Simulation summary

At the HSE06 level, SrCaSF2 (P4/mmm) (2 + 2 superlattice) shows a calculated band gap of 4.0 eV.

According to r2SCAN+rVV10, rhombohedral ZnIr₂Ba₂ (R3̄m, no. 166) has a calculated band gap of 0.0 eV.

At the HSE06+D3 level, AlGaS2F2 (Pm) shows a calculated band gap of 5.0 eV.

At the HSE06 level, cubic AuLaBa₂O₆ (Fm3̄m, no. 225) shows a calculated band gap of 3.5 eV.

According to r²SCAN, CdHg5S2Se4 (P1) (-0.5% biaxial strain in the (001) plane) has a calculated band gap of 0.0 eV.

According to HSE06, monoclinic PbRbH₂ (C2, no. 5) has a calculated band gap of 2.0 eV.

According to HSE06, cubic LiRbO (F4̄3m, no. 216) has a calculated band gap of 3.0 eV.

According to GGA-PBEsol, monoclinic Hg₂CdMgS₄ (Pm, no. 6) has a calculated band gap of 0.7 eV.

At the vdW-DF-cx level, Mg7S2Se3Te2 (R3m) (+2% biaxial strain in the (0001) plane, other dimensions held) shows a calculated band gap of 1.5 eV.

According to HSE06, rhombohedral LiICl₂ (R3̄m, no. 166) has a calculated band gap of 3.2 eV.

According to HSE06, orthorhombic SiGe (Imm2, no. 44) ((001) in-plane biaxial strain of -2.4%, no out-of-plane cell relaxation) has a calculated band gap of 0.5 eV. In the lab, Si0.5Ge0.5 (alloy, amorphous) shows an optical gap of 1.45 eV (film, hydrogenated a-Si,Ge:H, about 50 at.% Ge, glow discharge, Tauc plot).

According to LDA, monoclinic Cd₂Cs₂SPo₂ (C2/m, no. 12) (+1% strain applied along the [001] axis) has a calculated band gap of 1.0 eV.